{"compound": "Pb4MgS3Se2", "space_group": "#107", "method": "GGA-PBEsol", "orientationally averaged effective hole mass (harmonic average) [m0]": 0.236}
{"compound": "Ga5C3N", "space_group": "#186", "method": "GGA-PBEsol", "orientationally averaged effective hole mass (harmonic average) [m0]": 0.435, "shear modulus (VRH average) [GPa]": 100.9, "E_Hill [GPa]": 247.9, "elastic tensor component C11 [GPa]": 320.9, "elastic tensor component C12 [GPa]": 110.5}
{"compound": "Mg2SnSiAs4", "space_group": "#82", "system": "+1% (100) biaxial strain", "method": "GGA-PBEsol", "orientationally averaged effective hole mass (harmonic average) [m0]": 0.206, "median of the optical transition energies [eV]": 3.476, "strain energy per atom [meV atom⁻¹]": 1.110, "average in-plane normal stress (+ tensile, − compressive) [GPa]": 0.702}
{"compound": "Ga2SeS", "space_group": "#11", "method": "MS-PBEl", "orientationally averaged effective hole mass (harmonic average) [m0]": 0.407}